First-principles data

unsupported 4-cation-layer (101) slab cleaved from ferroelectric o-ZrO2 (Pca21), bulk P ∥ c, clean slab by one-shot HSE06 on r2SCAN+rVV10 orbitals and geometries (remark: not checked against measurements; the k-mesh can miss a band edge) → electron affinity (from the bulk band edge, polarization's positive face) 0.98 eV, electron affinity (from the bulk band edge, polarization's negative face) 1.96 eV
unsupported (101) nanosheet comprising 5 cationic layers of t-HfO2 (P42/nmc), indexing cell 3.6 Å × 3.6 Å × 5.2 Å, NH3 uptake of 1 per 45 Å² per side by one-shot HSE06 on r2SCAN+rVV10 orbitals and geometries (remark: not checked against measurements; it may have no barrier to the lower form; sensitive to the arrangement of H; only metastable; the k-mesh can miss a band edge) → electron affinity (from the bulk band edge, mean of both faces) 0.65 eV
a free-standing (001) film of 8 cation layers cut from monoclinic (P21/c) Hf0.5Zr0.5O2, Hf and Zr in alternate planes, with 2 H2O taken up on each face per 27 Å² cell by one-shot HSE06 on r2SCAN+rVV10 orbitals and geometries (remark: not checked against measurements; sensitive to the arrangement of H; the k-mesh can miss a band edge) → electron affinity (from the bulk band edge, face with the higher vacuum level) 1.71 eV, electron affinity (from the bulk band edge, face with the lower vacuum level) 1.40 eV